Simulation summary

1. methyl-terminated amorphous SiO2 with residual OH (2.8 Si-CH3 and 1.4 OH per nm²), a model of SiOCH, 1-hexene adsorbed, 1.45 nm² of surface per supercell: rev-vdW-DF2//r2SCAN+rVV10 (remark: not checked against measurements; one patch of a glass that a learned potential made; the slab may have a lower form) molecular adsorption energy (negative if bound) -0.63 eV
2. baddeleyite-type hafnium(IV) oxide, Sr-C pair (Sr_Hf–C_O), charge -2, at a 3-fold site of O, C1 symmetry, atom: the defect's C, with 1 O, 3 Hf and 1 Sr as neighbours: r2SCAN on-site force constant (stiffest axis, with all other atoms held) 32.4 eV/Å², on-site force constant (middle axis, with all other atoms held) 12.8 eV/Å², on-site force constant (softest axis, with all other atoms held) 8.96 eV/Å²
3. rhombohedral IGZO (ZnInGaO4) (R3m), Er replacing Zn (Er_Zn), ordered approximant, net defect charge +1 e, 1×10²⁶ defects/m³, e-ph scattering omitted: r2SCAN + T-matrix and Boltzmann transport (remark: this method missed its lab check on dopants that give free carriers; the defect's scattering is probably a little low; the real, disordered material conducts heat much less well) mean phonon-defect scattering rate (0.5 THz) 0.044 ns⁻¹, mean phonon-defect scattering rate (1 THz) 0.88 ns⁻¹, mean phonon-defect scattering rate (1.5 THz) 11 ns⁻¹, mean phonon-defect scattering rate (2 THz) 87 ns⁻¹, mean phonon-defect scattering rate (3 THz) 67 ns⁻¹, mean phonon-defect scattering rate (4 THz) 46 ns⁻¹
4. amorphous Ga-Zn-O with Ga:Zn = 1:2, O atom (neighbours Ga at 1.87 Å (which has 3 O), Zn at 1.94 Å (4 O), Zn at 1.95 Å (3 O); 2.6 Å from the defect) at an O vacancy holding one H (charge 0; as H on metal; the missing O was bonded to 2 Ga and 1 Zn; nearest metals Zn at 1.9 Å, Ga at 2.0 Å, Ga at 2.0 Å, Zn at 2.5 Å and Ga at 3.3 Å): r2SCAN (remark: not checked against measurements; a learned potential made the glass; it may ionize in a larger cell; this form is never the stable one in HSE06) isotropic ¹⁷O hyperfine coupling -44.6 MHz, principal ¹⁷O hyperfine value (smallest in size) -33.8 MHz, principal ¹⁷O hyperfine value (middle in size) -34.2 MHz, principal ¹⁷O hyperfine value (largest in size) -65.8 MHz
5. *CH2CCHC(CH2)O → *CH2C(O)CHCCH + *H over Mo(110): rev-vdW-DF2 (remark: this method missed its lab check) activation barrier from the adsorbed reactant 0.40 eV
6. InMe3 adsorbed on bare TiN(111), ending in Ti, coverage 1.08 per nm², reacted: split into InCH3 (on Ti) and 2 × CH3 (on Ti), 2 In-C bonds opened: r2SCAN+rVV10 (remark: may include a change of the slab's magnetic state; the slab's magnetism is unchecked; the slab's magnetism is probably much exaggerated) net Bader charge on the adsorbate's original atoms -2.05 e, work function change on adsorption -0.55 eV, magnitude of the adsorbate's Hirshfeld spin moment 0.12 μB
7. lone tungsten adatom on a pseudomorphic Pd monolayer film on Ru(0001): transition-state theory on r2SCAN+rVV10 (remark: not checked against measurements; functionals disagree on its spin; the added element's arrangement is assumed) rate per path of hopping in the easiest direction (25 °C) 4.1e+09 s⁻¹, rate per path of hopping in the easiest direction (100 °C) 1.4e+10 s⁻¹, rate per path of hopping in the easiest direction (250 °C) 5.7e+10 s⁻¹
8. isolated Ni atom on free-standing monolayer 1H-MoS2 containing a tilt grain boundary of misorientation angle 21.8° made of 5- and 7-membered rings with Mo-Mo homoelemental bonds: HSE06+rVV10 on r2SCAN+rVV10 geometries (remark: not checked against measurements; assumes that the spin changes freely; leaving the opening costs more) barrier to pass through the sheet from where it lands 0.81 eV
9. elemental silicon-I, S substitutional (S_Si), most favourable atomic arrangement for each defect charge: DD-r2SCAN isotropic principal value of the elastic dipole (positive if it expands the crystal) (charge +2, Fermi level at the valence band top) 0.1 eV
10. Hf at the Σ3 (111)[1-10] symmetric tilt grain boundary in fcc Cu, one solute atom per 0.66 nm²: RPBE (remark: only its sign in r2SCAN was checked against measurements) Rice-Wang change in the work of separation per solute atom (negative if embrittling) (solute at its most stable site on either fracture surface) -0.14 eV
11. 4H-SiC (P63mc), P on Si's site next to a vacancy of C, 4H polytype, charge +2, spin 1/2, on the quasi-cubic site of C and the quasi-cubic site of Si, about C3v symmetry: PBEsol on HSE06 geometries net spin on all the C atoms 0.33 electrons, net spin on all the P atoms 0.31 electrons, net spin on all the Si atoms 0.36 electrons
12. t-phase HfO2 (P42/nmc) with 18.8% In (cation-site basis) and 4.69% compensating O vacancies (O-site basis), cell and ions relaxed to zero stress, single Hf26In6O61 SQS cell: LDA (remark: the same calculation in r2SCAN+rVV10 missed its lab check; the tetragonal cell is distorted, and is tetragonal only on average) energy relative to the polar Pca21 phase -28.2 meV per formula unit